Relaxed structures from a DFT study of Se on As's site next to a vacancy of Ga in GaAs (F-43m)

They can include metastable forms and reference structures, such as a clean host or a free molecule. Learned potentials proposed many of the starting structures, and made any amorphous part.

A periodic cell (As127Ga127Se, charge -1, net moment 1 μB), relaxed in r2SCAN:
255
Lattice="-11.3357 11.3357 11.3357 11.3357 -11.3357 11.3357 11.3357 11.3357 -11.3357" pbc="T T T"
As 9.919 12.749 -9.919
Ga 11.34 8.503 -8.505
Ga 8.5 11.339 -8.502
As 7.088 7.086 -7.085
As 12.754 7.083 -7.084
As 9.919 9.919 -7.085
As 7.08 12.756 -7.083
Ga 5.674 5.668 -5.667
Ga 11.337 5.668 -5.665
Ga 8.504 8.503 -5.666
Ga 5.666 11.337 -5.664
As 12.753 4.253 -4.245
As 9.918 7.084 -4.247
As 7.084 9.918 -4.248
As 4.251 12.756 -4.247
As 9.916 12.752 -4.25
Ga 11.333 2.838 -2.827
Ga 8.498 5.664 -2.832
Ga 14.169 5.672 -2.824
Ga 5.665 8.497 -2.833
Ga 11.334 8.504 -2.827
Ga 2.833 11.335 -2.834
Ga 8.503 11.332 -2.827
Ga 5.672 14.17 -2.826
Ga 2.835 17.017 -2.83
As 12.752 1.42 -1.411
As 4.247 4.24 -1.419
As 9.919 4.258 -1.408
As 15.589 4.251 -1.414
As 7.083 7.081 -1.417
As 12.752 7.094 -1.403
As 4.248 9.916 -1.42
As 9.919 9.918 -1.408
As 1.416 12.754 -1.418
As 7.09 12.751 -1.408
As 4.251 15.588 -1.416
Ga 11.332 0.002 0.003
Ga 2.826 2.818 -0.007
Ga 8.495 2.834 -0.003
Ga 14.166 2.842 0.008
Ga 19.838 2.827 -0.005
Ga 5.664 5.661 -0.004
Ga 11.327 5.687 0.021
Ga 2.833 8.492 -0.005
Ga 8.497 8.496 0.011
Ga 0.002 11.334 -0.002
Ga 5.669 11.328 0.003
Ga 2.836 14.169 0.001
Ga 0.008 17.013 -0.008
Ga 2.839 19.83 -0.006
As 7.089 -1.419 1.421
As 12.752 -1.417 1.419
As 18.423 -1.418 1.417
As 4.253 1.414 1.418
As 9.916 1.42 1.418
As 15.587 1.42 1.418
As 1.417 4.244 1.416
As 7.085 4.252 1.418
As 12.751 4.264 1.427
As 4.249 7.08 1.415
As 9.925 7.113 1.443
As 1.418 9.914 1.414
As 7.082 9.919 1.415
As 9.915 12.724 1.448
As -1.415 12.753 1.415
As 4.251 12.75 1.416
As 1.417 15.588 1.416
As 7.088 15.577 1.421
As -1.414 18.421 1.416
As 12.726 9.927 1.455
Ga 11.336 -2.837 2.836
Ga 17.006 -2.83 2.834
Ga 2.834 -0.006 2.83
Ga 8.503 -0.001 2.836
Ga 14.168 0.003 2.836
Ga -0.005 2.832 2.833
Ga 5.668 2.833 2.833
Ga 11.33 2.844 2.839
Ga 16.996 2.842 2.839
Ga 2.833 5.664 2.831
Ga 8.499 5.682 2.834
Ga 0.001 8.497 2.83
Ga 5.676 8.495 2.83
Ga -2.833 11.335 2.832
Ga 2.839 11.329 2.835
Ga 0.004 14.169 2.833
Ga 5.676 14.154 2.843
Ga -2.826 17.006 2.833
Ga 2.837 16.999 2.836
Ga 14.146 5.7 2.859
Ga 11.248 8.588 2.937
Ga 8.546 11.234 2.898
As -1.418 9.915 4.25
As 7.094 12.73 4.235
As 4.255 -1.422 4.251
As 9.92 -1.419 4.254
As 15.586 -1.417 4.253
As 1.418 1.415 4.25
As 7.087 1.419 4.253
As 12.752 1.422 4.252
As -1.422 4.253 4.252
As 4.254 4.253 4.252
As 9.92 4.264 4.254
As 15.577 4.264 4.254
As 1.417 7.083 4.251
As 7.095 7.098 4.258
As 12.736 7.13 4.268
As 4.258 9.917 4.251
As -4.249 12.749 4.252
As 1.419 12.751 4.252
As -1.415 15.585 4.253
As 4.253 15.579 4.252
As 10.037 10.102 4.425
Ga 8.567 8.568 5.595
Ga 2.839 -2.839 5.668
Ga 8.504 -2.842 5.671
Ga 14.169 -2.837 5.668
Ga 0.001 0 5.668
Ga 5.671 -0.001 5.667
Ga 11.336 0.002 5.668
Ga -2.84 2.838 5.671
Ga 2.836 2.834 5.665
Ga 8.506 2.843 5.664
Ga 14.166 2.844 5.675
Ga -0.002 5.669 5.668
Ga 5.678 5.678 5.66
Ga 11.329 5.7 5.676
Ga -2.84 8.504 5.671
Ga 2.839 8.504 5.665
Ga 0.001 11.335 5.668
Ga 5.685 11.331 5.674
Ga 8.538 14.092 5.676
Ga -2.833 14.168 5.668
Ga 2.836 14.168 5.674
Ga 5.679 16.985 5.669
Ga 14.065 8.589 5.756
As 9.973 12.651 7.031
As 4.258 -4.26 7.087
As 9.921 -4.262 7.084
As 15.584 -4.258 7.084
As 1.419 -1.42 7.087
As 7.086 -1.42 7.087
As 12.75 -1.419 7.085
As 4.254 1.417 7.084
As 9.921 1.421 7.084
As -4.259 4.259 7.086
As 1.417 4.25 7.083
As 7.093 4.261 7.084
As 12.751 4.264 7.085
As -1.42 7.084 7.086
As 4.253 7.086 7.083
As 9.923 7.124 7.083
As -4.26 9.918 7.086
As 1.418 9.919 7.086
As 7.096 9.903 7.077
As 4.253 12.749 7.085
As -1.417 12.752 7.089
As -4.255 15.579 7.086
As 7.105 15.558 7.077
Ga 11.411 8.568 8.439
Ga 8.506 -5.688 8.499
Ga 14.165 -5.691 8.49
Ga 5.668 -2.838 8.506
Ga 11.334 -2.842 8.501
Ga 2.837 0 8.501
Ga 8.505 0 8.499
Ga 0.001 2.833 8.502
Ga 5.677 2.84 8.493
Ga 11.34 2.843 8.499
Ga -2.835 5.664 8.507
Ga 2.837 5.671 8.495
Ga 8.522 5.694 8.484
Ga -5.679 8.496 8.507
Ga -0.001 8.503 8.501
Ga 5.677 8.508 8.493
Ga -2.84 11.332 8.501
Ga 2.835 11.339 8.505
Ga 8.529 11.327 8.477
Ga -5.689 14.153 8.486
Ga 5.675 14.163 8.502
As 9.927 -7.113 9.9
As 7.087 -4.26 9.918
As 12.752 -4.265 9.91
As 4.247 -1.419 9.925
As 9.918 -1.421 9.919
As 1.417 1.414 9.917
As 7.089 1.419 9.916
As -1.417 4.244 9.923
As 4.258 4.256 9.911
As 9.921 4.26 9.913
As -4.25 7.082 9.921
As 1.419 7.086 9.917
As 7.09 7.089 9.915
As 12.747 7.097 9.91
As -7.082 9.919 9.922
As -1.419 9.918 9.921
As 4.252 9.918 9.918
As 9.928 9.903 9.909
As -9.902 12.729 9.911
As 7.093 12.744 9.912
As -4.259 12.751 9.914
Ga 5.662 -5.663 11.343
Ga 11.336 -5.686 11.325
Ga 8.499 -2.838 11.337
Ga 0.002 0.005 11.349
Ga 5.672 -0.001 11.332
Ga 2.841 2.837 11.32
Ga 8.511 2.84 11.328
Ga -5.663 5.662 11.34
Ga 0 5.669 11.33
Ga 5.676 5.674 11.329
Ga -2.834 8.497 11.339
Ga 2.835 8.505 11.334
Ga 8.512 8.508 11.328
Ga -5.67 11.328 11.336
Ga 5.672 11.335 11.333
Ga 11.331 11.331 11.32
Ga 2.819 -2.815 11.363
Ga -2.817 2.818 11.357
As 9.918 -4.26 12.747
As 4.261 1.431 12.744
As 1.433 4.257 12.739
As 7.094 4.255 12.747
As 4.256 7.088 12.749
As -9.917 9.917 12.747
As 7.083 -7.085 12.752
As 4.242 -4.243 12.762
As 7.079 -1.419 12.757
As -7.082 7.08 12.756
As -1.415 7.078 12.756
Ga 0.021 2.837 14.144
Ga 8.493 -5.663 14.172
Ga 5.641 -2.815 14.186
Ga 2.847 0.019 14.157
Ga 5.684 2.837 14.163
Ga -2.821 5.645 14.175
Ga 2.84 5.674 14.165
Ga -5.661 8.492 14.171
As 7.072 -4.242 15.588
As 4.213 -1.409 15.614
Se 1.382 1.389 15.622
As -1.404 4.219 15.594
As 4.265 4.257 15.573
As -4.241 7.071 15.588
As 1.417 7.079 15.588
Ga 5.647 -5.648 17.013
Ga 5.655 0.004 17.003
Ga 2.86 2.836 16.984
Ga 0.003 5.651 17.002
As 1.241 -1.233 18.302
As 4.225 -4.222 18.415
As 4.22 1.387 18.426
As 1.41 4.219 18.409
Ga 2.769 -0.103 19.793
Ga -0.008 2.756 19.803

A periodic cell (As127Ga127Se, charge -1, net moment 1 μB), relaxed in HSE06:
255
Lattice="-11.3671 11.3671 11.3671 11.3671 -11.3671 11.3671 11.3671 11.3671 -11.3671" pbc="T T T"
Ga 11.364 8.527 -8.524
Ga 8.526 11.367 -8.526
As 12.787 7.109 -7.101
As 9.944 9.946 -7.101
As 7.107 12.789 -7.103
Ga 11.364 5.69 -5.679
Ga 8.518 8.52 -5.683
Ga 5.684 11.365 -5.684
As 12.788 4.268 -4.26
As 9.947 7.113 -4.255
As 7.105 9.945 -4.262
As 4.266 12.788 -4.262
Ga 5.691 2.842 -2.841
Ga 11.368 2.844 -2.841
Ga 8.522 5.685 -2.846
Ga 14.207 5.693 -2.837
Ga 5.681 8.521 -2.848
Ga 11.358 8.547 -2.822
Ga 8.523 11.365 -2.829
Ga 5.694 14.2 -2.833
Ga 2.844 17.043 -2.84
As 7.108 1.419 -1.42
As 12.789 1.421 -1.422
As 4.262 4.261 -1.426
As 9.946 4.266 -1.422
As 15.635 4.264 -1.428
As 7.104 7.104 -1.424
As 12.788 7.118 -1.412
As 4.261 9.944 -1.426
As 9.954 9.974 -1.392
As 1.421 12.787 -1.422
As 7.115 12.793 -1.411
As 4.264 15.626 -1.422
As 1.422 18.468 -1.42
Ga 5.686 -0.001 0.003
Ga 2.842 2.842 -0.002
Ga 8.528 2.843 0.001
Ga 14.212 2.841 -0.004
Ga 5.683 5.685 -0.004
Ga 11.366 5.691 0.002
Ga 2.842 8.52 -0.009
Ga 8.522 8.537 -0.007
Ga 5.693 11.363 -0.008
Ga 2.847 14.205 0.002
Ga -0.001 17.048 0.001
Ga 5.691 17.041 0.002
Ga 8.596 14.127 0.062
As 1.42 -1.42 1.421
As 18.474 -1.419 1.419
As -1.42 1.423 1.419
As 4.262 1.422 1.421
As 9.947 1.42 1.421
As 15.633 1.42 1.416
As 1.419 4.262 1.419
As 7.104 4.265 1.42
As 12.789 4.264 1.418
As 4.261 7.102 1.419
As 9.947 7.114 1.42
As 1.422 9.943 1.416
As 7.104 9.945 1.421
As 4.27 12.787 1.419
As 1.422 15.629 1.421
As 7.112 15.613 1.396
Ga 8.578 11.433 2.733
Ga 5.684 -2.842 2.84
Ga 2.84 0.002 2.844
Ga 8.523 0 2.844
Ga 14.208 -0.005 2.835
Ga 0 2.841 2.844
Ga 5.682 2.845 2.844
Ga 11.368 2.842 2.842
Ga 17.053 2.839 2.84
Ga -2.839 5.68 2.842
Ga 2.842 5.683 2.841
Ga 8.528 5.691 2.838
Ga 14.212 5.683 2.841
Ga 0.003 8.523 2.84
Ga 5.687 8.529 2.834
Ga 11.371 8.539 2.845
Ga -2.841 11.364 2.841
Ga 2.847 11.368 2.836
Ga 0 14.209 2.842
Ga 5.698 14.215 2.838
Ga 2.842 17.053 2.844
As 9.943 9.977 4.233
As 7.11 12.764 4.234
As 4.262 -1.42 4.266
As 9.947 -1.421 4.259
As 15.632 -1.42 4.26
As 1.42 1.422 4.268
As 7.1 1.422 4.266
As 12.789 1.419 4.261
As -1.419 4.261 4.266
As 4.263 4.265 4.266
As 9.943 4.263 4.262
As 15.633 4.261 4.262
As -4.26 7.102 4.264
As 1.42 7.102 4.264
As 7.111 7.112 4.261
As 12.788 7.102 4.259
As -1.419 9.943 4.262
As 4.262 9.944 4.26
As -4.261 12.788 4.259
As 1.423 12.788 4.261
As -1.421 15.633 4.262
As 4.263 15.629 4.259
Ga 8.539 14.189 5.63
Ga 2.837 -2.834 5.692
Ga 8.527 -2.846 5.676
Ga 14.203 -2.848 5.669
Ga -0.005 0.003 5.693
Ga 5.676 0.004 5.692
Ga 11.363 -0.001 5.683
Ga -2.837 2.837 5.692
Ga 2.839 2.847 5.693
Ga 8.519 2.845 5.688
Ga 14.211 2.838 5.683
Ga -5.674 5.674 5.689
Ga 0.005 5.679 5.692
Ga 5.689 5.691 5.684
Ga 11.368 5.683 5.682
Ga -2.832 8.516 5.689
Ga 2.844 8.525 5.683
Ga 8.543 8.546 5.667
Ga 14.217 8.508 5.685
Ga 11.392 11.337 5.685
Ga -5.667 11.359 5.685
Ga 0.004 11.365 5.683
Ga 5.69 11.373 5.668
Ga -2.841 14.208 5.682
Ga 2.843 14.213 5.683
As 4.265 -4.261 7.104
As 9.954 -4.278 7.082
As 15.627 -4.266 7.094
As 1.42 -1.412 7.117
As 7.103 -1.424 7.104
As 12.789 -1.422 7.098
As -1.419 1.422 7.116
As 4.253 1.422 7.117
As 9.941 1.421 7.107
As -4.255 4.26 7.113
As 1.42 4.261 7.116
As 7.095 4.262 7.112
As 12.787 4.26 7.103
As -7.097 7.095 7.108
As -1.418 7.097 7.113
As 4.264 7.104 7.105
As 9.946 7.108 7.097
As -4.254 9.939 7.108
As 1.421 9.943 7.105
As 7.107 9.949 7.094
As -7.089 12.772 7.112
As -1.418 12.789 7.103
As 4.264 12.787 7.098
As -4.266 15.63 7.097
Ga 8.529 -5.687 8.509
Ga 14.208 -5.695 8.506
Ga 5.677 -2.835 8.531
Ga 11.368 -2.849 8.512
Ga 8.516 0.002 8.53
Ga 14.209 -0.003 8.521
Ga 11.365 2.841 8.526
Ga 5.662 2.851 8.545
Ga -2.822 5.664 8.55
Ga 2.844 5.686 8.538
Ga 8.524 5.687 8.521
Ga -5.675 8.517 8.53
Ga 0.008 8.514 8.534
Ga 5.688 8.528 8.519
Ga 11.367 8.518 8.526
Ga -8.519 11.361 8.532
Ga -2.834 11.365 8.527
Ga 2.845 11.367 8.521
Ga 8.537 11.368 8.506
Ga 5.691 14.208 8.512
Ga 2.816 0.026 8.558
Ga -0.005 2.847 8.556
As 9.948 -7.106 9.937
As 7.106 -4.264 9.937
As 12.788 -4.272 9.934
As 9.945 -1.426 9.939
As 9.943 4.263 9.945
As -4.258 7.1 9.948
As 7.105 7.105 9.943
As -1.417 9.945 9.945
As 4.265 9.948 9.942
As 9.948 9.947 9.941
As 7.114 12.788 9.934
As 4.254 -1.412 9.953
As 1.405 1.437 9.991
As 7.091 1.421 9.955
As -1.417 4.259 9.982
As 4.235 4.255 9.975
As 1.416 7.094 9.957
As -7.099 9.941 9.95
Ga 11.367 -11.367 11.365
Ga 8.526 -8.524 11.361
Ga 5.682 -5.679 11.364
Ga 11.366 -5.685 11.361
Ga 2.825 -2.813 11.387
Ga 8.521 -2.84 11.364
Ga 5.655 0.017 11.387
Ga 11.368 -0.003 11.363
Ga 8.518 2.843 11.369
Ga 0.082 5.613 11.429
Ga 5.672 5.687 11.361
Ga -8.524 8.523 11.37
Ga -2.832 8.518 11.369
Ga 2.846 8.516 11.359
Ga 8.524 8.526 11.363
Ga 0.004 11.362 11.369
Ga 5.689 11.367 11.358
Ga -0.094 0.111 11.456
Ga 2.731 2.936 11.456
As 7.105 -7.103 12.784
As 4.258 -4.256 12.785
As 9.945 -4.263 12.784
As 1.392 -1.381 12.794
As 7.098 -1.416 12.785
As 4.223 1.45 12.794
As 9.945 1.42 12.785
As 7.095 4.262 12.787
As -7.103 7.102 12.787
As -1.404 7.097 12.763
As 4.264 7.105 12.788
As 9.944 7.105 12.787
As -4.26 9.945 12.787
As 1.422 9.939 12.786
As -1.293 1.607 12.979
As 1.235 4.135 12.978
Ga 2.776 5.631 14.1
Ga 5.687 -2.845 14.208
Ga 2.853 -0.011 14.226
Ga 5.67 2.838 14.212
Ga -2.837 5.679 14.167
Ga 8.518 5.681 14.205
Ga -0.006 8.511 14.205
Ga 5.68 8.522 14.202
As 4.271 -1.429 15.643
Se 1.391 1.451 15.611
As -1.429 4.271 15.592
As 4.232 4.266 15.6
As -4.257 7.099 15.622
As 1.445 7.099 15.601
As 7.097 7.098 15.628
Ga -5.68 5.682 17.043
Ga 0.02 5.671 16.997
Ga 5.663 5.666 17.034
Ga 2.872 2.817 17.052
As -1.403 1.42 18.445
As 1.422 4.245 18.445
As -4.247 4.255 18.449
As 1.437 -1.437 18.479
Ga 0.002 2.84 19.88
As 1.421 1.421 21.309

A periodic cell (As127Ga127Se, charge -2), relaxed in HSE06:
255
Lattice="-11.3671 11.3671 11.3671 11.3671 -11.3671 11.3671 11.3671 11.3671 -11.3671" pbc="T T T"
Ga 11.365 8.524 -8.523
As 12.789 7.106 -7.103
As 9.942 9.945 -7.103
As 7.103 12.787 -7.103
Ga 11.364 5.685 -5.683
Ga 8.513 8.519 -5.686
Ga 11.359 11.37 -5.674
Ga 8.527 14.204 -5.675
As 12.789 4.267 -4.261
As 9.944 7.105 -4.263
As 7.099 9.944 -4.265
As 4.263 12.787 -4.262
Ga 17.057 2.853 -2.853
Ga 5.673 8.517 -2.852
Ga 5.685 2.84 -2.84
Ga 11.369 2.844 -2.841
Ga 8.518 5.683 -2.847
Ga 14.206 5.695 -2.835
Ga 11.355 8.537 -2.835
Ga 8.517 11.364 -2.831
Ga 5.694 14.198 -2.831
Ga 2.848 17.042 -2.834
As 7.106 1.418 -1.419
As 12.789 1.42 -1.422
As 4.255 4.262 -1.429
As 9.944 4.266 -1.421
As 15.628 4.265 -1.421
As 7.1 7.104 -1.424
As 12.785 7.118 -1.413
As 4.26 9.943 -1.426
As 9.95 9.956 -1.414
As 1.421 12.787 -1.422
As 7.117 12.796 -1.408
As 4.272 15.628 -1.415
As 1.423 18.469 -1.419
Ga 5.69 -0.007 0.008
Ga 2.841 2.84 -0.002
Ga 8.527 2.841 0.002
Ga 14.208 2.844 -0.001
Ga 5.678 5.683 -0.007
Ga 11.362 5.694 0.003
Ga 2.838 8.518 -0.011
Ga 8.518 8.541 -0.007
Ga 5.693 11.364 -0.008
Ga 2.85 14.204 0.002
Ga 0 17.048 0.002
Ga 11.26 11.461 0.06
Ga 8.6 14.128 0.075
As 1.421 -1.422 1.422
As 18.47 -1.42 1.419
As 4.263 1.42 1.422
As 9.946 1.417 1.422
As 15.631 1.419 1.417
As 1.418 4.263 1.418
As 7.103 4.266 1.42
As 12.785 4.265 1.42
As 4.261 7.105 1.419
As 9.945 7.118 1.42
As 1.422 9.945 1.417
As 7.11 9.956 1.425
As 4.273 12.79 1.421
As 1.424 15.629 1.422
Ga 8.585 11.461 2.734
Ga 2.841 0 2.847
Ga 8.527 -0.009 2.847
Ga 14.205 -0.009 2.834
Ga 19.891 0 2.84
Ga -0.001 2.842 2.843
Ga 5.684 2.844 2.844
Ga 11.366 2.841 2.842
Ga 17.051 2.84 2.84
Ga -2.84 5.681 2.842
Ga 2.841 5.685 2.84
Ga 8.527 5.694 2.838
Ga 14.208 5.686 2.844
Ga 0.001 8.524 2.84
Ga 5.69 8.537 2.831
Ga 11.369 8.548 2.845
Ga -2.845 11.367 2.844
Ga 2.85 11.37 2.834
Ga 0.001 14.209 2.842
Ga 5.716 14.213 2.838
Ga 2.85 17.049 2.847
Ga 5.694 -2.853 2.853
As 9.943 9.987 4.232
As 4.263 -1.422 4.264
As 9.945 -1.432 4.261
As 15.622 -1.428 4.26
As 1.419 1.422 4.267
As 7.103 1.42 4.264
As 12.786 1.417 4.261
As -1.421 4.262 4.266
As 4.264 4.267 4.264
As 9.945 4.265 4.261
As 15.63 4.262 4.263
As -4.261 7.102 4.265
As 1.422 7.106 4.264
As 7.112 7.118 4.26
As 12.786 7.107 4.261
As -1.42 9.945 4.263
As 4.269 9.953 4.26
As 1.425 12.789 4.261
As 7.138 12.798 4.253
As -1.424 15.63 4.261
As 4.273 15.63 4.261
Ga 5.694 -5.676 5.687
Ga 8.517 -2.852 5.687
Ga 14.182 -2.867 5.657
Ga 2.837 -2.834 5.691
Ga 5.676 0.004 5.691
Ga 11.359 -0.009 5.68
Ga 17.043 -0.008 5.679
Ga 2.838 2.849 5.693
Ga 8.524 2.844 5.684
Ga 14.208 2.836 5.683
Ga -5.677 5.675 5.691
Ga 0.005 5.682 5.692
Ga 5.69 5.695 5.681
Ga 11.368 5.686 5.684
Ga -2.834 8.518 5.691
Ga 2.849 8.533 5.679
Ga 14.213 8.515 5.688
Ga 8.545 8.556 5.665
Ga -5.674 11.363 5.688
Ga 0.005 11.367 5.683
Ga 5.709 11.393 5.657
Ga -2.845 14.207 5.684
Ga 2.85 14.217 5.68
As 4.26 -4.258 7.107
As 9.95 -4.269 7.095
As 15.618 -4.269 7.093
As 1.418 -1.414 7.112
As 7.099 -1.419 7.107
As 12.785 -1.428 7.097
As -1.422 1.423 7.116
As 4.255 1.423 7.112
As 9.942 1.419 7.106
As -4.257 4.261 7.114
As 1.419 4.263 7.115
As 7.103 4.265 7.104
As 12.788 4.262 7.105
As -7.099 7.099 7.11
As -1.42 7.098 7.114
As 4.265 7.109 7.102
As 9.946 7.112 7.097
As -4.257 9.94 7.11
As 1.421 9.945 7.105
As 7.11 9.958 7.093
As -7.099 12.777 7.111
As -1.42 12.787 7.105
As 4.269 12.79 7.098
As -4.271 15.63 7.097
Ga 8.518 -5.676 8.509
Ga 14.19 -5.704 8.495
Ga 5.673 -2.832 8.534
Ga 11.355 -2.849 8.514
Ga 8.513 0.003 8.532
Ga 14.204 -0.008 8.518
Ga 11.364 2.84 8.526
Ga 5.672 2.853 8.532
Ga 2.844 5.691 8.536
Ga 8.525 5.691 8.521
Ga -5.672 8.513 8.537
Ga 0.011 8.514 8.536
Ga 5.691 8.535 8.515
Ga 11.368 8.523 8.527
Ga -8.521 11.363 8.535
Ga -2.834 11.36 8.533
Ga 2.849 11.371 8.518
Ga 8.545 11.385 8.495
Ga 2.815 0.026 8.551
Ga -0.004 2.846 8.559
Ga -2.82 5.661 8.554
As 12.786 -9.945 9.944
As 9.945 -7.104 9.932
As 7.1 -4.259 9.946
As 12.785 -4.271 9.933
As 9.944 -1.42 9.946
As 9.943 4.264 9.946
As 7.104 7.108 9.943
As 4.265 9.949 9.941
As 9.946 9.953 9.938
As 7.112 12.791 9.933
As 4.251 -1.41 9.952
As 1.411 1.431 9.981
As 7.091 1.424 9.954
As -1.416 4.257 9.984
As 4.253 4.259 9.953
As -4.254 7.096 9.955
As 1.413 7.092 9.959
As -7.099 9.94 9.952
As -1.42 9.937 9.952
Ga 8.527 -8.521 11.357
Ga 5.678 -5.676 11.367
Ga 11.362 -5.686 11.357
Ga 2.823 -2.811 11.388
Ga 8.518 -2.837 11.367
Ga 5.653 0.018 11.387
Ga 11.364 0 11.366
Ga 8.515 2.846 11.37
Ga 2.747 2.949 11.427
Ga 0.081 5.609 11.442
Ga -5.655 5.661 11.39
Ga 5.667 5.691 11.36
Ga -8.519 8.518 11.376
Ga -2.82 8.497 11.39
Ga 2.844 8.515 11.359
Ga 8.525 8.53 11.36
Ga -11.366 11.367 11.365
Ga 0.005 11.358 11.369
Ga 5.69 11.37 11.356
As 9.945 -9.944 12.785
As 7.103 -7.103 12.785
As 4.255 -4.255 12.788
As 9.944 -4.262 12.785
As 1.39 -1.38 12.786
As 7.096 -1.414 12.788
As 9.943 1.423 12.788
As 4.221 1.451 12.786
As -4.225 4.257 12.793
As 7.09 4.263 12.788
As -7.095 7.098 12.79
As -1.416 7.067 12.794
As 4.252 7.098 12.792
As 9.943 7.105 12.787
As -4.257 9.937 12.79
As 1.419 9.935 12.787
As -1.261 1.589 12.948
As 1.253 4.103 12.948
Ga 2.747 5.623 14.102
Ga 5.685 -2.844 14.21
Ga 2.849 -0.008 14.221
Ga 5.66 2.839 14.212
Ga 8.515 5.681 14.205
Ga -0.004 8.492 14.205
Ga 5.672 8.518 14.198
Ga -2.767 5.608 14.29
As -1.261 4.102 15.462
As 4.268 -1.427 15.641
Se 1.394 1.447 15.604
As 7.101 1.423 15.628
As 4.221 4.265 15.599
As -4.25 7.091 15.622
As 1.41 7.07 15.62
As 7.091 7.097 15.627
Ga -2.782 2.949 16.956
Ga -0.107 5.623 16.956
Ga 5.652 5.663 17.032
Ga 0.012 -0.008 17.058
Ga 2.849 2.829 17.058
As -1.424 1.451 18.431
As 1.39 4.265 18.431
As 1.431 -1.427 18.478
As -4.256 4.258 18.461
Ga 0.002 2.839 19.869
